Relaxed structures from a DFT study of MoCl5 adsorbed on Si-terminated Mo3Si(110) precovered with 5.9 CH3 per nm²

They can include metastable forms and reference structures, such as a clean host or a free molecule. Learned potentials proposed many of the starting structures, and made any amorphous part.

A slab (C8Cl5H24Mo49Si24, net moment 1 μB), relaxed in rev-vdW-DF2 with the first 32 atoms held:
110
Lattice="11.9807 0 0 -3.9936 11.2955 0 0 0 25" pbc="T T F"
Si 5.99 0 6
Si 9.984 1.412 6
Si 1.997 2.824 6
Si 5.99 4.236 6
Si -1.997 5.648 6
Si 1.997 7.06 6
Si 5.99 8.472 6
Si -1.997 9.884 6
Mo 0.499 0.706 6.865
Mo 3.494 0.706 6.865
Mo -0.499 3.53 6.865
Mo 8.486 3.53 6.865
Mo 4.493 6.354 6.865
Mo 7.488 6.354 6.865
Mo 0.499 9.178 6.865
Mo 3.494 9.178 6.865
Mo 7.987 0.706 7.729
Mo 5.99 2.118 7.729
Mo 3.994 3.53 7.729
Mo 1.997 4.942 7.729
Mo 0 6.354 7.729
Mo -1.997 7.766 7.729
Mo 7.987 9.178 7.729
Mo 5.99 10.589 7.729
Mo 1.498 2.118 8.594
Mo 10.483 2.118 8.594
Mo 6.489 4.942 8.594
Mo 9.485 4.942 8.594
Mo 2.496 7.766 8.594
Mo 5.491 7.766 8.594
Mo -1.498 10.589 8.594
Mo 1.498 10.589 8.594
Si 4.001 1.42 9.414
Si 7.975 2.804 9.397
Si 3.98 5.66 9.428
Si -0.003 8.467 9.449
Si 3.998 9.895 9.416
Si -3.974 11.286 9.429
Si -0.004 4.261 9.456
Si 8.009 7.063 9.454
Mo 9.441 0.659 10.325
Mo 5.463 3.475 10.321
Mo 2.509 3.625 10.313
Mo 6.573 9.225 10.312
Mo 6.537 0.771 10.377
Mo 1.389 6.312 10.409
Mo -1.466 6.4 10.363
Mo -2.503 9.055 10.412
Mo 2.011 0.746 11.074
Mo 0.023 2.144 11.128
Mo 9.962 3.455 11.098
Mo 7.925 4.895 11.1
Mo 6.006 6.381 11.129
Mo 4.024 7.793 11.066
Mo 2.008 9.192 11.111
Mo 0.005 10.602 11.097
Mo 3.549 5.037 11.945
Mo 7.562 10.675 11.946
Mo 4.439 2.058 11.956
Mo 4.431 10.518 11.974
Mo 7.588 2.255 12.151
Mo -0.393 7.909 12.186
Mo 0.335 4.848 12.27
Mo 8.444 7.565 12.274
Si 9.809 5.396 12.649
Si 10.03 1.362 12.81
Si 2.036 2.856 12.786
Si 5.934 4.246 12.818
Si 2.122 7.145 12.764
Si 6.005 8.515 12.763
Si -1.943 10.017 12.755
Si 1.959 11.264 12.793
C 7.514 2.057 14.33
H 8.268 2.844 14.505
C 10.586 1.466 14.633
C 2.484 2.603 14.637
C 5.842 4.802 14.644
Mo -1.407 6.508 14.62
H 3.66 6.489 14.624
C 2.751 7.107 14.564
Cl 0.023 8.39 14.559
C 5.558 8.955 14.58
H 4.662 9.607 14.608
C -2.274 10.533 14.559
H -0.318 1.262 14.688
H 3.358 1.935 14.734
Cl 0.428 4.911 14.711
H 5.611 5.875 14.677
Cl 8.456 7.716 14.705
H -3.338 10.786 14.702
C 1.554 11.164 14.655
H 2.311 0.139 14.753
H 7.869 1.135 14.804
H 6.594 2.376 14.83
H 3.02 8.137 14.832
H 0.579 10.68 14.768
H 10.411 2.479 15.026
H 6.385 9.513 15.041
H 5.496 0.861 15.115
H 2.76 3.573 15.074
H 6.812 4.658 15.14
H 1.655 2.18 15.225
H 5.066 4.25 15.196
H 5.341 8.068 15.193
H 2.3 10.572 15.211
H 10.053 0.741 15.266
Cl 9.248 4.644 15.344
H 2.02 6.731 15.286
H -2.014 9.762 15.293
Cl -1.186 6.849 16.979

A slab (C8Cl5H24Mo49Si24, net moment 1 μB), relaxed in rev-vdW-DF2 with the first 32 atoms held:
110
Lattice="11.9807 0 0 -3.9936 11.2955 0 0 0 25" pbc="T T F"
Si 5.99 0 6
Si 9.984 1.412 6
Si 1.997 2.824 6
Si 5.99 4.236 6
Si -1.997 5.648 6
Si 1.997 7.06 6
Si 5.99 8.472 6
Si -1.997 9.884 6
Mo 0.499 0.706 6.865
Mo 3.494 0.706 6.865
Mo -0.499 3.53 6.865
Mo 8.486 3.53 6.865
Mo 4.493 6.354 6.865
Mo 7.488 6.354 6.865
Mo 0.499 9.178 6.865
Mo 3.494 9.178 6.865
Mo 7.987 0.706 7.729
Mo 5.99 2.118 7.729
Mo 3.994 3.53 7.729
Mo 1.997 4.942 7.729
Mo 0 6.354 7.729
Mo -1.997 7.766 7.729
Mo 7.987 9.178 7.729
Mo 5.99 10.589 7.729
Mo 1.498 2.118 8.594
Mo 10.483 2.118 8.594
Mo 6.489 4.942 8.594
Mo 9.485 4.942 8.594
Mo 2.496 7.766 8.594
Mo 5.491 7.766 8.594
Mo -1.498 10.589 8.594
Mo 1.498 10.589 8.594
Si 4.001 1.421 9.412
Si 7.976 2.802 9.395
Si 3.979 5.66 9.429
Si 3.998 9.896 9.415
Si -3.973 11.286 9.429
Si -0.006 4.263 9.458
Si 8.008 7.061 9.455
Si -0.005 8.462 9.45
Mo 9.443 0.656 10.325
Mo 5.463 3.474 10.32
Mo 2.508 3.627 10.315
Mo 6.573 9.224 10.312
Mo 6.541 0.773 10.377
Mo 1.386 6.313 10.411
Mo -1.47 6.395 10.378
Mo -2.503 9.053 10.411
Mo 2.012 0.75 11.073
Mo 0.025 2.144 11.125
Mo 9.96 3.452 11.094
Mo 7.918 4.889 11.094
Mo 6.002 6.378 11.13
Mo 4.025 7.794 11.065
Mo 2.011 9.194 11.11
Mo 0.005 10.605 11.089
Mo 3.55 5.037 11.948
Mo 7.561 10.675 11.945
Mo 4.438 2.063 11.955
Mo 4.432 10.516 11.975
Mo 7.592 2.238 12.155
Mo -0.386 7.921 12.185
Mo 0.314 4.852 12.268
Mo 8.449 7.559 12.265
Si 9.754 5.339 12.689
Si -1.938 10.022 12.749
Si 10.04 1.364 12.808
Si 2.032 2.865 12.79
Si 5.937 4.232 12.828
Si 2.128 7.147 12.764
Si 6.006 8.51 12.762
Si 1.947 11.261 12.786
C 7.547 1.945 14.339
C -2.282 10.546 14.549
C 10.612 1.478 14.628
H 8.326 2.68 14.585
C 5.809 4.81 14.649
Mo -1.412 6.542 14.573
H 3.75 6.641 14.585
C 2.768 7.134 14.561
Cl 0.047 8.396 14.572
C 5.558 8.949 14.579
H 4.647 9.579 14.607
C 1.473 11.196 14.635
H 2.239 0.195 14.717
H -0.302 1.225 14.679
C 2.45 2.627 14.651
Cl 0.39 4.919 14.707
H 6.224 5.824 14.737
Cl 8.467 7.761 14.688
H -3.358 10.723 14.705
H 0.497 10.709 14.713
H 7.852 0.983 14.769
H 3.316 1.954 14.767
H 6.626 2.268 14.83
H 2.907 8.18 14.868
H 10.487 2.504 15.003
H 4.758 4.816 14.974
H 6.373 9.527 15.037
H 5.387 0.903 15.07
H 2.729 3.599 15.082
Cl 9.142 4.669 15.107
H 1.609 2.221 15.233
H 5.361 8.059 15.194
H 2.198 10.625 15.236
H 10.051 0.79 15.278
H 6.371 4.158 15.331
H 2.095 6.643 15.271
H -1.957 9.808 15.291
Cl -1.265 6.774 16.947

A slab (C8Cl5H24Mo49Si24, net moment 1 μB), relaxed in rev-vdW-DF2 with the first 32 atoms held:
110
Lattice="11.9807 0 0 -3.9936 11.2955 0 0 0 25" pbc="T T F"
Si 5.99 0 6
Si 9.984 1.412 6
Si 1.997 2.824 6
Si 5.99 4.236 6
Si -1.997 5.648 6
Si 1.997 7.06 6
Si 5.99 8.472 6
Si -1.997 9.884 6
Mo 0.499 0.706 6.865
Mo 3.494 0.706 6.865
Mo -0.499 3.53 6.865
Mo 8.486 3.53 6.865
Mo 4.493 6.354 6.865
Mo 7.488 6.354 6.865
Mo 0.499 9.178 6.865
Mo 3.494 9.178 6.865
Mo 7.987 0.706 7.729
Mo 5.99 2.118 7.729
Mo 3.994 3.53 7.729
Mo 1.997 4.942 7.729
Mo 0 6.354 7.729
Mo -1.997 7.766 7.729
Mo 7.987 9.178 7.729
Mo 5.99 10.589 7.729
Mo 1.498 2.118 8.594
Mo 10.483 2.118 8.594
Mo 6.489 4.942 8.594
Mo 9.485 4.942 8.594
Mo 2.496 7.766 8.594
Mo 5.491 7.766 8.594
Mo -1.498 10.589 8.594
Mo 1.498 10.589 8.594
Si 3.993 1.431 9.418
Si 7.979 2.798 9.419
Si -0.012 4.258 9.433
Si 3.976 5.672 9.434
Si 4.015 9.904 9.404
Si -3.972 11.292 9.435
Si 8.018 7.07 9.459
Si -0.008 8.458 9.454
Mo 6.52 0.765 10.317
Mo 5.46 3.506 10.329
Mo 2.519 3.627 10.32
Mo 6.595 9.219 10.32
Mo 9.471 0.666 10.371
Mo 1.393 6.289 10.388
Mo -1.46 6.403 10.382
Mo -2.503 9.076 10.441
Mo 2.019 0.749 11.09
Mo 0.042 2.168 11.104
Mo 9.985 3.469 11.086
Mo 7.937 4.915 11.096
Mo 4.051 7.811 11.057
Mo 2.003 9.195 11.099
Mo 0.011 10.609 11.11
Mo 6.023 6.388 11.16
Mo 4.394 10.472 11.939
Mo 4.477 2.047 11.975
Mo 7.497 2.225 12.024
Mo 3.616 5.05 11.976
Mo 7.566 10.693 11.962
Mo 0.308 4.819 12.248
Mo -0.378 7.905 12.181
Mo 8.473 7.56 12.293
Si 9.756 5.327 12.714
Si 2.12 7.124 12.659
Si 2.069 2.853 12.77
Si 6.031 8.535 12.801
Si -1.919 10.033 12.813
Si 1.949 11.289 12.794
Si 9.855 1.358 12.874
Si 5.95 4.209 12.892
H 0.184 0.722 13.93
H 3.63 5.614 14.112
H 7.435 2.072 14.155
C 3.001 6.539 14.244
C 11.187 1.119 14.251
C 8.459 1.631 14.269
Mo -1.306 6.551 14.547
H 3.706 7.319 14.545
H -0.584 2.137 14.624
C 2.542 2.605 14.619
Cl 0.341 8.287 14.572
H 8.3 0.647 14.728
H 3.459 1.991 14.687
Cl 0.413 4.835 14.678
Cl 8.571 7.763 14.716
C 5.617 8.776 14.668
C -1.973 10.453 14.678
C 1.772 11.165 14.702
H 2.53 0.12 14.8
C 6.022 4.55 14.779
H 4.619 9.229 14.792
H 0.741 10.873 14.939
H 8.968 2.299 14.974
Cl 9.233 4.633 15.01
H 6.432 5.549 14.986
H -3 10.547 15.048
H 10.788 0.507 15.075
H 2.764 3.572 15.088
H 2.311 6.305 15.062
H 6.355 9.454 15.12
H 2.439 10.407 15.143
H 5.97 0.837 15.182
H 1.751 2.108 15.2
H 5.01 4.479 15.206
H 5.642 7.828 15.227
H 6.656 3.818 15.298
H -1.467 9.705 15.296
Cl -1.165 6.749 16.924

A slab (C8Cl5H24Mo49Si24, net moment 0.9 μB), relaxed in rev-vdW-DF2 with the first 32 atoms held:
110
Lattice="11.9807 0 0 -3.9936 11.2955 0 0 0 25" pbc="T T F"
Si 5.99 0 6
Si 9.984 1.412 6
Si 1.997 2.824 6
Si 5.99 4.236 6
Si -1.997 5.648 6
Si 1.997 7.06 6
Si 5.99 8.472 6
Si -1.997 9.884 6
Mo 0.499 0.706 6.865
Mo 3.494 0.706 6.865
Mo -0.499 3.53 6.865
Mo 8.486 3.53 6.865
Mo 4.493 6.354 6.865
Mo 7.488 6.354 6.865
Mo 0.499 9.178 6.865
Mo 3.494 9.178 6.865
Mo 7.987 0.706 7.729
Mo 5.99 2.118 7.729
Mo 3.994 3.53 7.729
Mo 1.997 4.942 7.729
Mo 0 6.354 7.729
Mo -1.997 7.766 7.729
Mo 7.987 9.178 7.729
Mo 5.99 10.589 7.729
Mo 1.498 2.118 8.594
Mo 10.483 2.118 8.594
Mo 6.489 4.942 8.594
Mo 9.485 4.942 8.594
Mo 2.496 7.766 8.594
Mo 5.491 7.766 8.594
Mo -1.498 10.589 8.594
Mo 1.498 10.589 8.594
Si 3.983 1.434 9.397
Si 7.97 2.808 9.408
Si 3.976 5.658 9.415
Si 8 7.059 9.442
Si 4.012 9.883 9.422
Si -3.97 11.28 9.423
Si 0.016 4.266 9.458
Si -0.004 8.457 9.461
Mo 9.474 0.647 10.329
Mo 6.538 0.755 10.306
Mo 5.417 3.486 10.315
Mo 6.561 9.21 10.325
Mo 2.511 3.662 10.385
Mo -1.455 6.402 10.383
Mo -2.526 9.054 10.382
Mo 1.422 6.311 10.459
Mo 2.009 0.755 11.055
Mo 0.009 2.144 11.142
Mo 9.983 3.465 11.075
Mo 7.951 4.916 11.053
Mo 4.002 7.773 11.098
Mo 2.011 9.217 11.106
Mo 0.016 10.615 11.104
Mo 5.988 6.353 11.161
Mo 4.428 1.989 11.936
Mo 7.579 2.153 11.972
Mo 4.415 10.537 11.986
Mo 7.546 10.734 11.975
Mo 3.679 5.149 12.156
Mo 8.437 7.511 12.237
Mo -0.423 7.952 12.168
Mo 0.309 4.885 12.271
Si 5.998 4.174 12.716
Si 9.751 5.28 12.724
Si -1.999 10.011 12.656
Si 6.019 0.041 12.823
Si 1.98 2.817 12.764
Si 2.111 7.26 12.847
Si 5.992 8.524 12.756
Si 9.952 1.354 12.874
H 8.038 10.994 14.08
C -2.906 10.576 14.234
H 7.414 2.844 14.358
C 6.529 3.513 14.426
C 3.853 5.066 14.366
Mo -1.379 6.61 14.518
H 1.655 0.118 14.646
C 2.149 2.443 14.633
H 4.619 5.82 14.616
Cl -0.347 8.765 14.566
C 5.601 8.857 14.603
C 5.764 0.097 14.728
Cl 0.499 5.096 14.686
Cl 8.361 7.537 14.67
C 2.447 7.73 14.663
H 2.394 8.823 14.703
H 4.679 9.456 14.697
C 10.167 1.492 14.775
H 2.948 1.707 14.82
H 4.181 4.123 14.808
H 5.718 2.928 14.877
H 2.921 5.352 14.863
H 3.46 7.425 14.923
H 4.95 0.793 14.987
H 1.195 2.021 14.981
H 10.96 2.201 15.05
Cl 9.383 4.546 14.972
H -3.009 9.785 14.982
H 6.82 4.333 15.099
H 6.42 9.419 15.071
H 6.687 0.464 15.205
H 10.41 0.498 15.182
H 2.36 3.334 15.229
H 5.456 7.923 15.168
H 1.511 10.421 15.163
H 9.237 1.827 15.256
H 1.75 7.314 15.399
Cl -1.244 6.799 16.899

A slab (C8Cl5H24Mo49Si24, net moment 1.5 μB), relaxed in rev-vdW-DF2 with the first 32 atoms held:
110
Lattice="11.9807 0 0 -3.9936 11.2955 0 0 0 27.5" pbc="T T F"
Si 5.99 0 6
Si 9.984 1.412 6
Si 1.997 2.824 6
Si 5.99 4.236 6
Si -1.997 5.648 6
Si 1.997 7.06 6
Si 5.99 8.472 6
Si -1.997 9.884 6
Mo 0.499 0.706 6.865
Mo 3.494 0.706 6.865
Mo -0.499 3.53 6.865
Mo 8.486 3.53 6.865
Mo 4.493 6.354 6.865
Mo 7.488 6.354 6.865
Mo 0.499 9.178 6.865
Mo 3.494 9.178 6.865
Mo 7.987 0.706 7.729
Mo 5.99 2.118 7.729
Mo 3.994 3.53 7.729
Mo 1.997 4.942 7.729
Mo 0 6.354 7.729
Mo -1.997 7.766 7.729
Mo 7.987 9.178 7.729
Mo 5.99 10.589 7.729
Mo 1.498 2.118 8.594
Mo 10.483 2.118 8.594
Mo 6.489 4.942 8.594
Mo 9.485 4.942 8.594
Mo 2.496 7.766 8.594
Mo 5.491 7.766 8.594
Mo -1.498 10.589 8.594
Mo 1.498 10.589 8.594
Si 3.995 1.413 9.44
Si 7.987 2.82 9.44
Si 0.003 4.24 9.446
Si 3.991 5.646 9.44
Si 7.987 7.06 9.44
Si -0.001 8.468 9.44
Si 3.997 9.888 9.438
Si 7.983 11.294 9.438
Mo 9.452 0.659 10.335
Mo 6.526 0.756 10.334
Mo 5.457 3.477 10.331
Mo 2.533 3.579 10.334
Mo 1.459 6.302 10.341
Mo -1.464 6.405 10.336
Mo -2.533 9.124 10.329
Mo 6.525 9.229 10.333
Mo 1.993 0.695 11.107
Mo 0.004 2.122 11.129
Mo 9.987 3.536 11.126
Mo 7.981 4.935 11.112
Mo 5.989 6.352 11.126
Mo 3.995 7.77 11.118
Mo 2 9.179 11.118
Mo -0.002 10.584 11.127
Mo 4.465 2.056 11.985
Mo 7.53 2.175 11.996
Mo 0.458 4.887 12.022
Mo 3.531 5.006 11.989
Mo 8.438 7.718 11.986
Mo -0.456 7.819 11.992
Mo 4.455 10.539 11.994
Mo 7.526 10.649 11.994
Si 6.003 0.019 12.848
Si 9.974 1.396 12.845
Si 2.008 2.844 12.821
Si 5.975 4.218 12.845
Si -1.983 5.663 12.836
Si 1.992 7.051 12.846
Si 6.004 8.49 12.846
Si -2.01 9.862 12.843
C 2.23 2.343 14.641
H 3.124 1.703 14.743
C 10.157 1.752 14.706
C 6.086 4.425 14.742
C 9.499 5.665 14.675
C 2.235 7.413 14.703
C 5.815 8.246 14.733
C -1.904 10.065 14.741
C 1.834 11.059 14.734
H 8.609 6.302 14.817
H 2.882 8.291 14.831
H 10.884 2.561 14.87
H 1.364 1.772 15.011
H 9.259 4.653 15.034
H 6.635 5.334 15.018
H 5.244 7.334 14.959
H 1.214 10.179 14.957
H -1.092 10.744 15.033
H 9.194 2.061 15.144
H -2.851 10.466 15.137
H 5.371 0.652 15.199
H 10.493 0.854 15.247
H 6.594 3.557 15.193
H 5.072 4.476 15.172
H 2.69 6.549 15.212
H 1.265 7.608 15.187
H 6.807 8.175 15.207
H -1.733 9.082 15.209
H 5.295 9.109 15.179
H 2.826 10.919 15.192
H 2.378 3.228 15.273
H -1.668 6.069 15.293
Cl 0.497 4.877 16.338
Cl 0.245 1.237 17.825
Cl 9.961 3.584 17.909
Mo 0.315 3.476 18.126
Cl 2.658 3.386 18.201
Cl 0.219 4.301 20.202

A slab (C8H24Mo48Si24), relaxed in rev-vdW-DF2 with the first 32 atoms held:
104
Lattice="11.9807 0 0 -3.9936 11.2955 0 0 0 25" pbc="T T F"
Si 5.99 0 6
Si 9.984 1.412 6
Si 1.997 2.824 6
Si 5.99 4.236 6
Si -1.997 5.648 6
Si 1.997 7.06 6
Si 5.99 8.472 6
Si -1.997 9.884 6
Mo 0.499 0.706 6.865
Mo 3.494 0.706 6.865
Mo -0.499 3.53 6.865
Mo 8.486 3.53 6.865
Mo 4.493 6.354 6.865
Mo 7.488 6.354 6.865
Mo 0.499 9.178 6.865
Mo 3.494 9.178 6.865
Mo 7.987 0.706 7.729
Mo 5.99 2.118 7.729
Mo 3.994 3.53 7.729
Mo 1.997 4.942 7.729
Mo 0 6.354 7.729
Mo -1.997 7.766 7.729
Mo 7.987 9.178 7.729
Mo 5.99 10.589 7.729
Mo 1.498 2.118 8.594
Mo 10.483 2.118 8.594
Mo 6.489 4.942 8.594
Mo 9.485 4.942 8.594
Mo 2.496 7.766 8.594
Mo 5.491 7.766 8.594
Mo -1.498 10.589 8.594
Mo 1.498 10.589 8.594
Si 4.003 1.403 9.439
Si 7.985 2.821 9.434
Si -0.008 4.238 9.44
Si 3.992 5.644 9.437
Si 7.992 7.053 9.44
Si 0.007 8.481 9.418
Si 3.983 9.89 9.439
Si 7.984 11.293 9.437
Mo 9.433 0.667 10.34
Mo 5.471 3.468 10.34
Mo 2.528 3.587 10.322
Mo 1.446 6.301 10.339
Mo -1.449 6.422 10.29
Mo -2.528 9.111 10.339
Mo 6.532 9.227 10.323
Mo 6.542 0.78 10.385
Mo 1.989 0.706 11.127
Mo 0.012 2.12 11.11
Mo 5.989 6.366 11.11
Mo 3.996 7.759 11.127
Mo 1.987 9.158 11.118
Mo -0.015 10.574 11.118
Mo 9.982 3.516 11.163
Mo 7.975 4.935 11.163
Mo 4.42 2.063 11.985
Mo 0.453 4.861 12.016
Mo 3.506 4.999 11.985
Mo 8.425 7.696 12.016
Mo -0.465 7.815 12.032
Mo 4.465 10.503 11.985
Mo 7.537 10.619 11.985
Mo 7.613 2.295 12.192
Si -1.943 5.724 12.676
Si 10.007 1.366 12.83
Si 2.014 2.84 12.845
Si 5.939 4.242 12.829
Si 1.998 7.046 12.83
Si 6 8.492 12.845
Si -2.01 9.88 12.83
Si 1.96 11.243 12.761
C 7.591 2.267 14.421
C 10.62 1.357 14.645
C 5.716 4.82 14.642
H 11.632 0.928 14.685
C 1.922 2.641 14.75
H 8.205 3.145 14.696
H 4.946 5.605 14.681
C 2.093 7.306 14.727
C 5.834 8.342 14.749
C -1.806 10.063 14.728
C 1.799 11.013 14.651
H 1.175 10.124 14.809
H 8.047 1.382 14.878
H 6.603 2.391 14.876
H 10.666 2.383 15.044
H 6.655 5.242 15.032
H 4.923 7.805 15.045
H 2.706 8.184 14.973
H -1.146 10.908 14.971
H 5.312 0.583 15.131
H 1.776 1.594 15.05
H 1.082 7.455 15.141
H 2.777 10.855 15.131
H 2.861 3.01 15.193
H 1.094 3.242 15.157
H 2.523 6.415 15.212
H 6.705 7.811 15.166
H -1.374 9.143 15.154
H 5.81 9.352 15.188
H -2.788 10.221 15.202
H 9.963 0.752 15.287
H 5.397 3.992 15.291
